First-principles data

Compound; Space group; Case; Method; Result
PdSbSe; P213; Br substituting for Se, 1 in 8; DFT-PBEsol; "lattice constant a 6.337 Å; mean distance from the doped site to its 4 nearest neighbours 2.727 Å; change in volume per atom 1.191 %"
zinc-blende BiIn; -; Hg_{In} defect, 1-in-16 replacement; DFT (r2SCAN); "lattice constant a 6.752 Å; mean distance from the doped site to its 4 nearest neighbours 2.891 Å; change in volume per atom -0.253 %"
MoW3; R-3m; -; DFT-PBE; "lattice constant a 8.976 Å; lattice constant c 2.757 Å; density 16.77 g/cm³; mean distance to the nearest neighbour 2.749 Å; shortest distance between two atoms 2.749 Å"
IrNi2PtSi4; Pm; Al_{Ni} defect (site 2 of 2), 1-in-8 replacement; DFT-PBEsol; "lattice constant a 5.308 Å; lattice constant b 3.474 Å; lattice constant c 5.846 Å; mean distance from the doped site to its 10 nearest neighbours 2.626 Å; change in volume per atom 1.589 %"
cristobalite-type BPO4; I-4; Si substituting for P, 1 in 5; DFT-PBE; "lattice constant a 4.474 Å; lattice constant c 6.800 Å; mean distance from the doped site to its 4 nearest neighbours 1.626 Å; change in volume per atom 2.930 %"
GeSi5; P3m1; As substituting for Ge (site 2 of 2), 1 in 6; DFT-PBE; "lattice constant a 3.887 Å; lattice constant c 19.18 Å; mean distance from the doped site to its 4 nearest neighbours 2.442 Å; change in volume per atom 0.262 %"
SnSi2CGe2; P3m1; Bi substituting for Ge (next to 3 Si and 1 Sn), 1 in 8; DFT-PBEsol; "lattice constant a 3.837 Å; lattice constant c 9.439 Å; mean distance from the doped site to its 4 nearest neighbours 2.669 Å; change in volume per atom 3.033 %"
TeZn; I-4m2; Li_{Zn} defect, doped with 6.25% lithium and biaxially strained by +1.5% in the (001) plane; DFT-PBEsol; "lattice constant a 4.356 Å; lattice constant c 5.924 Å; mean distance from the doped site to its 4 nearest neighbours 2.671 Å; change in volume per atom -0.149 %"
Al2Cu; P-3m1; B_{Al} defect, 1-in-18 replacement; DFT-PBE; "lattice constant a 2.870 Å; lattice constant c 6.146 Å; mean distance from the doped site to its 12 nearest neighbours 2.764 Å; change in volume per atom -1.854 %"
C2N3Nb5; Cm; Ti_{Nb} defect (site 3 of 5), 1-in-15 replacement; DFT-PBE; "lattice constant a 7.723 Å; lattice constant b 2.996 Å; lattice constant c 10.03 Å; mean distance from the doped site to its 6 nearest neighbours 2.240 Å; change in volume per atom -0.523 %"
Ba2LaSbO6; R-3; -; DFT-PBEsol; "lattice constant a 6.115 Å; lattice constant c 14.73 Å"
CZr; P6_3mc; Sn_{Zr} defect (site 1 of 3), 1-in-18 replacement; DFT (r2SCAN); "lattice constant a 3.630 Å; lattice constant c 17.25 Å; mean distance from the doped site to its 4 nearest neighbours 2.219 Å; change in volume per atom 0.067 %"